{"compound": "NiFe(0 1 0) surface", "space_group": "Cmmm", "system": "d_slab = 16.1 Å", "method": "DFT (PBE)", "density of electronic states g(E) within roughly 0.2 eV on either side of the Fermi level [states/eV per atom]": 0.811, "spin polarization ratio near the Fermi energy [%]": -67.85, "largest local spin magnetic moment μ_spin [μ_B]": 2.934}
{"compound": "ordered Ba0.5Ca0.5ZrO3", "space_group": "P4/mmm", "method": "rigid-ion Morse (force field)", "mean atomic volume [Å3/atom]": 14.4}
{"compound": "NiCu2(0 1 0) surface", "space_group": "Immm", "system": "d_slab = 5.4 Å", "method": "DFT (PBE)", "average nearest-neighbor distance [Å]": 2.508, "height difference between the highest and lowest nuclei in the film [Å]": 3.525, "minimum atomic pair distance r_min [Å]": 2.496}
{"compound": "cubic double perovskite barium yttrium tantalate(1 1 0) surface", "system": "d_slab = 12.0 Å", "method": "r2SCAN meta-GGA", "remark": "doubtful: it includes the strain energy of another functional's geometry", "surface energy σ [J m⁻²]": 1.45}
{"compound": "Sn2SSe", "space_group": "Pmn21", "system": "(100) surface, 8.2 Å film", "method": "DFT (PBE)", "average nearest-neighbor distance [Å]": 2.633, "height difference between the highest and lowest nuclei in the film [Å]": 6.399, "minimum atomic pair distance r_min [Å]": 2.513}
{"compound": "Zr10Al6O", "space_group": "P-31m", "system": "neutral Zr vacancy (V_Zr) (site 2 of 3), 34-atom supercell", "method": "DFT (PBE)", "average outward relaxation of the first-neighbor shell around the defect [Å]": -0.123, "maximum atomic displacement in the host lattice [Å]": 0.258}
{"compound": "BaLaAuSi3", "space_group": "Amm2", "method": "DFT-LDA", "density of electronic states g(E) within roughly 0.4 eV on either side of the Fermi level [states/eV per atom]": 0.522}
{"compound": "Al6TeS2Se3", "system": "two-dimensional (2D) nanosheet", "method": "DFT (PBEsol)", "remark": "doubtful: the cell and its end members may not have kept one structure", "mixing energy relative to isostructural Al2TeSe and Al2SSe sheets [meV per atom]": -10.57}